Computed values

C adatom on Ir(211) precovered with 3.7 CHC per nm², surface cell area 1.09 nm² by rev-vdW-DF2 (remark: this method missed its lab check on clean surfaces; the search may have missed a lower arrangement of the layer) => E<sub>form</sub> using CH<sub>4</sub> gas and H<sub>2</sub> gas as references 1.73 eV, change in adsorption energy relative to the clean surface (positive = weaker binding) 0.46 eV
vacant Si site near the interface of SiO<sub>2</sub> on 4H-SiC(1-100), 5.5 Å into the 4H-SiC from interface 1, at a site bonded to 4 C, Fermi level at the VBM of 4H-SiC, against Si by HISS (remark: one site in one model; not checked against measurements) => formation energy for a defect charge of -1 10.03 eV, formation energy for a defect charge of -2 12.99 eV, formation energy for a defect charge of -3 16.35 eV, formation energy for a defect charge of -4 20.21 eV
extra O atom at an interstitial site near the amorphous Al<sub>2</sub>O<sub>3</sub>/amorphous In<sub>3</sub>GaZn<sub>2</sub>O<sub>8</sub> interface, 2.7 Å into the amorphous In3GaZn2O8 from interface 1, bonded to 1 In + 1 O + 1 Zn at charge +1, bonded to 2 Ga + 1 In at charge -2, Fermi level at the VBM of amorphous In3GaZn2O8, against O2 molecules by r2SCAN (remark: one site in one model; not converged with the cell's size; not checked against measurements) => formation energy for a defect charge of -2 2.18 eV
SiH<sub>3</sub> adsorbed on the Ru(0001) surface precovered with 5.9 × 10^14 Cl atoms/cm², surface cell area 1.02 nm² by optB88-vdW//rev-vdW-DF2 (remark: the same calculation in rev-vdW-DF2 missed its lab check on clean surfaces) => E<sub>form</sub> using SiH<sub>4</sub> gas and H<sub>2</sub> gas as references -1.61 eV, change in adsorption energy relative to the clean surface (positive = weaker binding) 0.76 eV